## bixbyite In<sub>2</sub>O<sub>3</sub> in Ia-3, carbon at an interstitial site, net charge +4 e
HSE06 results
C–O interatomic distance (3 closest O neighbours): 1.28 angstrom
k<sub>stretch</sub>(C–O) for the 3 nearest O atoms: 39.2 eV/Å²
nearest-neighbor C–In distance: 2.60 angstrom
radial force constant of the shortest C–In pair: 6.6 eV/Å²